formula  space group  case  functional  result
L10 NiFe (110)  #123  8.7 Å slab  GGA-PBEsol  avg. NN distance rNN 2.438 Å; separation of the film's two opposite outermost atomic planes 6.960 Å; minimum interatomic distance 2.422 Å
monoclinic TiSn2S4Se2  #8  two-dimensional structure, 1-layer slab  PBE+D3(BJ)  avg. NN distance rNN 2.523 Å; vertical distance between the top and bottom atoms 3.130 Å; a-axis length 3.632 Å; cell parameter along the b axis 18.97 Å
Ba2CaMoO6  Fm-3m  (110) surface, 9.0 Å film  GGA-PBE  avg. NN distance rNN 2.130 Å; separation of the film's two opposite outermost atomic planes 8.527 Å; minimum interatomic distance 1.795 Å
orthorhombic Cu2WS2Se2  #42  two-dimensional structure, 2-layer slab  PBE+D3(BJ)  avg. NN distance rNN 2.298 Å; vertical distance between the top and bottom atoms 7.867 Å; mean spacing of neighbouring layers 5.128 Å
monoclinic Ni3Sn2Sb2 (110)  #12  7.7 Å slab  GGA-PBE  avg. NN distance rNN 2.550 Å; separation of the film's two opposite outermost atomic planes 6.839 Å; minimum interatomic distance 2.497 Å
IrNi2Cu  Pmmm  (110) surface, 4.2 Å film  GGA-PBE  avg. NN distance rNN 2.527 Å; separation of the film's two opposite outermost atomic planes 2.249 Å; minimum interatomic distance 2.513 Å
InGaAlN3  P3m1  (11-20) surface, 6.6 Å film  GGA-PBE  avg. NN distance rNN 1.909 Å; separation of the film's two opposite outermost atomic planes 5.438 Å; minimum interatomic distance 1.817 Å
monoclinic Bi2InSbTe6  #8  two-dimensional structure, 2-layer slab  PBE+D3(BJ)  avg. NN distance rNN 3.022 Å; vertical distance between the top and bottom atoms 17.50 Å; mean spacing of neighbouring layers 10.06 Å
Ta2NbSi6  C222  (001) surface, 6.6 Å film  GGA-PBEsol  avg. NN distance rNN 2.593 Å; separation of the film's two opposite outermost atomic planes 4.514 Å; minimum interatomic distance 2.542 Å
cubic PbCl2 (110)  #225  7.3 Å slab  GGA-PBEsol  avg. NN distance rNN 2.909 Å; separation of the film's two opposite outermost atomic planes 4.808 Å; minimum interatomic distance 2.824 Å
orthorhombic CoP (100)  -  12.5 Å slab  r²SCAN  avg. NN distance rNN 2.170 Å; separation of the film's two opposite outermost atomic planes 11.83 Å; minimum interatomic distance 2.125 Å
tetragonal CaCo2As2 (101)  #139  3.7 Å slab  GGA-PBEsol  avg. NN distance rNN 2.336 Å; separation of the film's two opposite outermost atomic planes 3.169 Å; minimum interatomic distance 2.182 Å
monoclinic CaYAgGe (100)  #12  5.5 Å slab  GGA-PBE  avg. NN distance rNN 2.863 Å; separation of the film's two opposite outermost atomic planes 3.218 Å; minimum interatomic distance 2.650 Å
Pd2GeSi  Pmn21  (100) surface, 6.9 Å film  GGA-PBEsol  avg. NN distance rNN 2.406 Å; separation of the film's two opposite outermost atomic planes 5.144 Å; minimum interatomic distance 2.339 Å
half-Heusler TiPtGe (110)  #216  10.6 Å slab  GGA-PBE  avg. NN distance rNN 2.542 Å; separation of the film's two opposite outermost atomic planes 8.590 Å; minimum interatomic distance 2.504 Å
hexagonal FeSb (11-20)  #194  4.0 Å slab  GGA-PBE  avg. NN distance rNN 2.540 Å; separation of the film's two opposite outermost atomic planes 2.856 Å; minimum interatomic distance 2.504 Å
Rh (001)  -  20.9 Å slab  GGA-PBEsol  avg. NN distance rNN 2.661 Å; separation of the film's two opposite outermost atomic planes 18.83 Å; minimum interatomic distance 2.627 Å
monoclinic WMoGe2Si2 (110)  #12  6.0 Å slab  GGA-PBEsol  avg. NN distance rNN 2.555 Å; separation of the film's two opposite outermost atomic planes 4.981 Å; minimum interatomic distance 2.512 Å
tetragonal KCdSb (100)  #129  7.2 Å slab  GGA-PBEsol  avg. NN distance rNN 3.059 Å; separation of the film's two opposite outermost atomic planes 5.202 Å; minimum interatomic distance 2.774 Å
A7 Sb (11-20)  -  6.6 Å slab  GGA-PBE  avg. NN distance rNN 2.806 Å; separation of the film's two opposite outermost atomic planes 4.103 Å; minimum interatomic distance 2.700 Å
tetragonal Li2AuNiO4 (100)  #119  8.6 Å slab  GGA-PBE  avg. NN distance rNN 1.975 Å; separation of the film's two opposite outermost atomic planes 6.921 Å; minimum interatomic distance 1.833 Å
WMoSi4  -  (100) film, about 8 Å thick ({001} on the underlying tetragonal axes), with As for the outermost Si  GGA-PBE  avg. NN distance rNN 2.628 Å; vertical distance between the top and bottom atoms 6.847 Å; distance from a substituent to the closest unsubstituted atom of the slab 2.696 Å
TiNiSi2  Pmmn  (100) surface, 5.8 Å film  GGA-PBEsol  avg. NN distance rNN 2.332 Å; separation of the film's two opposite outermost atomic planes 4.188 Å; minimum interatomic distance 2.246 Å
PbSnO2  P4/nmm  sheet, 3 layers  rev-vdW-DF2  avg. NN distance rNN 2.278 Å; vertical distance between the top and bottom atoms 12.52 Å; mean spacing of neighbouring layers 5.065 Å